## trigonal MgZrTeO6 [P312, no. 149]
DFT-PBEsol results
remark: without LO-TO splitting
highest zone-center phonon: 652 cm⁻¹

## cubic NaAg3HfS4 [P-43m, no. 215], shear strain of +3.38% between the [001] and [110] directions
DFT-r2SCAN results
mean distance to the nearest neighbour: 2.519 Å
shortest distance from S to its first shell of neighbours: 2.414 Å
longest distance from S to its first shell of neighbours: 2.887 Å